Simulation summary

formula & symmetry & case & method & remark & result \\
\hline
Bi2MoO4(TeO3)2 & C2/c & (100) surface & r²SCAN & on (100), nearest to O & barrier to splitting adsorbed H2 in r2SCAN 1.11 eV; barrier to splitting gaseous H2 in r2SCAN 1.053 eV; transition-state energy for splitting H2 in r2SCAN 1.05 eV \\
Zr₄CN & Imma, no. 74 & (110) slab & r²SCAN & on (110), next to Zr & barrier to splitting adsorbed H2 in r2SCAN 0.12 eV; transition-state energy for splitting H2 in r2SCAN -0.11 eV; energy of H2's fragments side by side in r2SCAN -1.82 eV \\